Calculated properties

Formula & Case & Theory & Remark & ε(0/-1) − E_VBM, Si0.75Ge0.25 [eV] \\
\hline
Si dangling bond (backed by two Si and one O) with added O near the interface of SiO2 on Si0.75Ge0.25(001) strained to Si & at a depth of 0.8 Å in the Si0.75Ge0.25 from interface 2 & r2SCAN & one site in one model; a lower structure may be missing; the passivant also bonds to other atoms; the same calculation in HSE06 missed its lab check & 0.05 \\